Calculated properties

When In2Sn2Sr3 in Immm is calculated with PBEsol, the heat of formation is -0.59 eV per atom.

We ran OFR2 on LaMgSn in I4/mmm (remark: doubtful: it includes the strain energy of another functional's geometry) and found that its heat of formation is -0.68 eV per atom.

We ran PET-OMat-S (machine-learned potential) on TlSe-type thallium indium ditelluride and found that its heat of formation is -0.39 eV per atom.

When CrCu2S4 in P-42m is calculated with LDA, the heat of formation is -0.47 eV per atom.

We ran r²SCAN on As2SbSe6 in C2/c (remark: doubtful: it includes the strain energy of another functional's geometry) and found that its heat of formation is -0.02 eV per atom.

When Cs3H3K2NaP3 in R3 is calculated with r²SCAN, the heat of formation is -0.42 eV per atom.

We ran BEEF-vdW on PtTe4Y5 in I4/mmm (remark: doubtful: it includes the strain energy of another functional's geometry) and found that its heat of formation is -1.26 eV per atom.

When AlAsGa2S2Te in Cm is calculated with vdW-DF-cx (remark: doubtful: it includes the strain energy of another functional's geometry), the heat of formation is -0.55 eV per atom.

When Ga2MoNb2 in P4/mbm is calculated with optB88-vdW (remark: doubtful: it includes the strain energy of another functional's geometry), the heat of formation is -0.21 eV per atom.

When CrGaSe3 in Cmc21 is calculated with vdW-DF2, the heat of formation is -0.54 eV per atom.

When AsKLi2 in R-3m is calculated with HSE06, the heat of formation is -0.67 eV per atom.

When Hf2Ni in I4/mcm is calculated with HSE06 (remark: doubtful: it includes the strain energy of another functional's geometry), the heat of formation is -0.27 eV per atom.

When La3Rh2PtSn3 in P-62m is calculated with r2SCAN+SOC (remark: doubtful: it includes the strain energy of another functional's geometry), the heat of formation is -0.99 eV per atom.

We ran LDA on Ti2WNi in P4/mmm (remark: doubtful: it includes the strain energy of another functional's geometry) and found that its heat of formation is -0.22 eV per atom.

We ran r²SCAN on VNbO4 in Pbcn and found that its heat of formation is -2.81 eV per atom.

We ran rVV10 on MnS4Ti in P2/m and found that its heat of formation is -1.04 eV per atom.